Simulation summary

At the r²SCAN level, orthorhombic SrSeO4 [Cmce, orthorhombic] shows a mh* along a of 4.6 mₑ, a hole effective mass along [010] of 4.7 mₑ and a c-axis hole effective mass of 7.2 mₑ.
According to r2SCAN+rVV10, monoclinic C8H18N2O9 [P2/c, monoclinic] has a hole effective mass along [010] of 21 mₑ and a hole mass 14° off the c-axis of 33 mₑ.
According to r2SCAN+rVV10, K2NaTaTe4 [I-42m] has an ab-plane hole mass of 0.55 mₑ and a c-axis hole effective mass of 1.2 mₑ.
At the r²SCAN level, tetragonal LiCeOS [P4/nmm, tetragonal] shows a c-axis hole effective mass of 34 mₑ.
At the r2SCAN+rVV10 level, K2NpSnS4 [P2/m] shows a hole mass 7° off the a-axis of 0.38 mₑ, a hole effective mass along [010] of 1.2 mₑ and a hole effective mass at 7° from the normal to the ab plane of 3.9 mₑ.
At the r2SCAN+rVV10 level, monoclinic thallium lead cerium selenide Tl2PbCeSe4 [P2/m, monoclinic] shows a hole effective mass along [010] of 0.24 mₑ, an effective mass of holes in the [101] direction of 0.43 mₑ and a hole mass along an axis tilted 4° from [10−1] of 32 mₑ.
At the r2SCAN+U level, tetragonal chromium hafnium niobium oxide CrHfNbO6 [P42nm, tetragonal] shows an ab-plane hole mass of 5.9 mₑ and a c-axis hole effective mass of 9.7 mₑ.
According to r²SCAN, orthorhombic calcium niobium oxide CaNb2O6 [Pbam, orthorhombic] has a c-axis hole effective mass of 1.6 mₑ, a hole effective mass along [010] of 2.9 mₑ and a mh* along a of 6.2 mₑ.
At the r2SCAN+U level, monoclinic iron vanadium oxide FeV2O6 [P21/c, monoclinic] shows a hole effective mass along [010] of 18 mₑ and a hole mass 3° off the c-axis of 24 mₑ.
At the r²SCAN level, monoclinic barium magnesium beryllium fluoride BaMgBe2F8 [C2/m, monoclinic] shows a hole effective mass along [010] of 2.7 mₑ and a mh* along a of 3.8 mₑ.
At the r2SCAN+rVV10 level, monoclinic Ca3PBr3 [P21/m, monoclinic] shows a hole effective mass along [010] of 0.46 mₑ, a mh* along a of 4.1 mₑ and a mh* (⊥ ab plane) of 40 mₑ.
According to r²SCAN, orthorhombic potassium osmium hydride K3OsH7 [Fmm2, orthorhombic] has a hole effective mass along [010] of 8.3 mₑ, a c-axis hole effective mass of 29 mₑ and a mh* along a of 34 mₑ.
At the r²SCAN level, tetragonal BaCoCm2S5 [I4/mcm, tetragonal] shows an ab-plane hole mass of 0.76 mₑ and a c-axis hole effective mass of 1.3 mₑ.
According to r²SCAN, orthorhombic sodium silver zinc fluoride NaAgZnF4 [Imma, orthorhombic] has a c-axis hole effective mass of 4.2 mₑ, a mh* along a of 5.2 mₑ and a hole effective mass along [010] of 38 mₑ.
According to r2SCAN+rVV10, orthorhombic cesium strontium aluminum selenide CsSrAlSe3 [Cmcm, orthorhombic] has a mh* along a of 0.40 mₑ, a hole effective mass along [010] of 7.8 mₑ and a c-axis hole effective mass of 8.8 mₑ.
According to r2SCAN+rVV10, triclinic C18H20N8O2Pd [P-1, triclinic] has a mh* along a of 2.1 mₑ.